{"compound": "Ru(cyclo[C(CH2CH3)CCHCHCH])/Ru(10-15)", "method": "rev-vdW-DF2", "shortest bond from adsorbate Ru to surface Ru [Å]": 2.47, "shortest bond from adsorbate C to surface Ru [Å]": 2.15, "longest C-C bond length within the adsorbate [Å]": 1.52, "Ru-C bond length within the adsorbate [Å]": 2.08}